With RPBE, we obtain for the O interstitial at the coincidence interface between tetragonal MoSi₂(110) and Ta-terminated TaN(0001) (WC structure) (one solute per 0.71 nm² of interface, lattice-matched at 4:9 surface cells with a 0.1° twist, mismatch strain of 2.8% and 2.5% taken up by TaN) (remark: not checked against measurements; an idealized interface, with no sites tried inside the TaN) a lowest segregation energy relative to an interstitial site in bulk MoSi₂ (negative = favored) of -3.94 eV.
Calculations on atomic H adsorbed on Si0.5Ge0.5(100), with OH on each dimer's Si and H on its Ge, on alternate sides of the row (coverage 0.82 per nm²) with HSE06-D3//r2SCAN+rVV10 (remark: not checked against measurements; one random arrangement of the alloy; a bond of the surface opens) yield an E_ads (negative for stable adsorption) of -1.44 eV and a binding energy relative to ½ H₂ (negative = more stable than ½ H₂) of 0.82 eV.
With harmonic transition-state theory on r2SCAN+rVV10//rev-vdW-DF2, we obtain for Al(acac)I2* → AlI₂* + acac* on the Al/Ir-terminated IrAl(110) surface (acac: acetylacetonate) (remark: the same calculation in rev-vdW-DF2 missed its lab check on barriers; the barrier may be far too high, as the path may not begin at the reactant's lowest pose; DFT didn't follow the whole path) a log₁₀ of the forward rate constant kf (s⁻¹) at 200 °C of 1.1, a log₁₀ of the forward rate constant kf (s⁻¹) at 300 °C of 3.2, a log₁₀ of the forward rate constant kf (s⁻¹) at 400 °C of 4.7, a log10 of the reverse rate coefficient in s⁻¹ per surface site at 300 °C, for unit coverages of the reacting species of 9.7 and a base-10 logarithm of the reactive sticking coefficient at 300 °C of 0.0.
Calculations on Zr on B's site in cubic BAs (F-43m) (charge +1, Zr relaxed off the site) with DFT-HSE06 (remark: from a small supercell, whose images affect the defect strongly) yield a length of each of the 3 shortest Zr–As contacts, counting neighbors of Zr and of its unrelaxed position of 2.42 Å, a longitudinal force constant between Zr and each of the 3 nearest As atoms neighboring it or its starting site of 16.4 eV/Å², a length of each of the 3 shortest Zr–B contacts, counting neighbors of Zr and of its unrelaxed position of 2.65 Å, a longitudinal force constant between Zr and each of the 3 nearest B atoms neighboring it or its starting site of 2.0 eV/Å², a Zr–As distance (4th nearest As among the neighbors of Zr and of its original site) of 2.89 Å and a k_stretch(Zr–As) for the 4th closest As to Zr among those adjacent to it or to its initial site of 2.9 eV/Å².
Calculations on a Zn atom (bonded to 4 O; 3.32 Å from the defect) at an O vacancy (charge +2; the missing O was bonded to 1 In, 1 Ga and 1 Zn; nearest metals Zn at 2.2 Å, In at 2.2 Å, Ga at 2.3 Å, Zn at 3.3 Å and In at 3.4 Å) in amorphous In-Ga-Zn-O (In:Ga:Zn = 4:2:3) with DFT-r2SCAN (remark: such values missed their lab check; a learned potential made the glass; the sign means little, as η is near 1) yield a ⁶⁷Zn NMR quadrupolar coupling parameter C_Q of 20.6 MHz and an electric field gradient asymmetry parameter of 1.
With HSE06-D3(BJ)//r2SCAN+rVV10, we obtain for the etch step (*O)2SnF2 + HF(g) + H2O(g) → (*O)SnF3···*OH + H2O(g) (HF adding across the Sn-O back bond, with H2O as the proton's relay; once the site has reacted with 1 HF; Sn in place of the reacting Si atom; the site also has a dative bond to *OH) on single-silanol-terminated (101) surface of α-cristobalite SiO₂ with a hydroxyl density of 4.9 nm⁻² (lateral cell size: 1.63 nm²) (remark: r2SCAN+rVV10 missed its lab check on barriers; a barrierless path may exist; a higher saddle may lie on the way; the saddle covers only a later part of the step) an activation barrier with respect to the path's initial configuration of 0.47 eV, a saddle-point energy relative to the separated-reactant asymptote of -1.12 eV and an overall activation energy (maximum energy rise from any state to any later state, desorption included) of 0.88 eV.
With B2GP-PLYP-D3(BJ)//ωB97X-D3(BJ), we obtain for the gas-phase dissociative electron attachment e⁻ + ZnEt(tBu) → ZnEt + tBu⁻ (remark: not checked against measurements) a thermochemical threshold at 0 K of 2.61 eV.
Calculations on polar orthorhombic (Pca21) ZrO2 ((001) film at +1% biaxial strain, uniform polarization reversal with the polar and spacer layers swapping roles) with r2SCAN+rVV10 yield an average anion displacement relative to the cations of 0.555 Å and an average dynamical charge per anion along the switching path of -1.93 e.